Computed values

* hexagonal close-packed Sn: DFT (r2SCAN) density of states within about 0.2 eV of the Fermi level 0.517 states/eV per atom
* FeSi (#191): DFT (LDA) density of states within about 0.2 eV of the Fermi level 0.700 states/eV per atom, spin polarisation near the Fermi level -61.43 %, largest spin moment on one atom 1.206 μB
* GaZn (#123), same cell size and shape as AgZn: DFT (r2SCAN) density of states within about 0.2 eV of the Fermi level 0.315 states/eV per atom, mean Fermi velocity 16.74 10⁵ m/s
* HfTiGeSi3 (C2), +2.4% biaxial strain in the (001) plane: DFT-PBEsol density of states within about 0.2 eV of the Fermi level 0.347 states/eV per atom
* TiTa3Mo4 (Cmm2), -0.5% biaxial strain in the (010) plane: DFT (LDA) density of states within about 0.2 eV of the Fermi level 0.935 states/eV per atom
* Ge₂NiRu₂Si (#156), 9 GPa: DFT-PBEsol density of states within about 0.2 eV of the Fermi level 0.954 states/eV per atom
* C₂TiZr (#123): WC density of states within about 0.2 eV of the Fermi level 0.157 states/eV per atom, mean Fermi velocity 4.826 10⁵ m/s
* Ga2S2Se (P-3m1), at 2 GPa: RPBE+D3 density of states within about 0.2 eV of the Fermi level 0.407 states/eV per atom
* LiRuP (P-62m): DFT-PBEsol density of states within about 0.2 eV of the Fermi level 0.289 states/eV per atom, shear modulus (Hill average) 77.08 GPa, Young's modulus (Hill average) 198.5 GPa, elastic constant C11 327.0 GPa, elastic constant C12 124.7 GPa, elastic constant C13 122.2 GPa
* Mn₃Si (#221): DFT-PBE density of states within about 0.2 eV of the Fermi level 1.045 states/eV per atom, mean Fermi velocity 1.862 10⁵ m/s, spin polarisation near the Fermi level 62.84 %, largest spin moment on one atom 1.643 μB; vs lab value: Mn3Si (D0_3, Fm-3m): ordered moment 0.19 μB (for Mn, 4.2 K, B/D sites)
* Sc2AgTiN4 (P-6m2): DFT-PBE density of states within about 0.2 eV of the Fermi level 0.192 states/eV per atom
* L10 FeNi (#123), biaxially strained by -1% in the (001) plane: DFT (r2SCAN) density of states within about 0.2 eV of the Fermi level 0.546 states/eV per atom, mean Fermi velocity 5.439 10⁵ m/s, spin polarisation near the Fermi level -49.31 %, largest spin moment on one atom 2.819 μB; vs lab value: unstrained Fe0.5Ni0.5 (alloy, Fm-3m): ordered moment 2.54 μB (single crystal, for Fe, 300 K, disordered, neutron scattering)
* MgCuO2 (P-6m2): TPSS density of states within about 0.2 eV of the Fermi level 0.460 states/eV per atom, mean Fermi velocity 2.893 10⁵ m/s
* HfTiB2 (P21/m), +1% biaxial strain in the (001) plane: AM05 density of states within about 0.2 eV of the Fermi level 0.518 states/eV per atom
* As₃Bi₂Br₃Sb₂ (#8), -3.6% uniaxial deformation along [010]: DFT (LDA) density of states within about 0.2 eV of the Fermi level 0.263 states/eV per atom
* hcp Ni: DFT (LDA) density of states within about 0.2 eV of the Fermi level 1.927 states/eV per atom, spin polarisation near the Fermi level -81.59 %, largest spin moment on one atom 0.605 μB; vs lab value: Ni (fcc, Fm-3m): ordered moment 0.6 μB (for Ni, 0 K, neutron diffraction)